Formula & Space group & Theory & Lowest optical phonon at the zone centre (negative if imaginary) [cm⁻¹] \\
\hline
Ir1 O6 Sr2 Zr1 & C2/m, monoclinic & DFT-PBEsol & 50.11 \\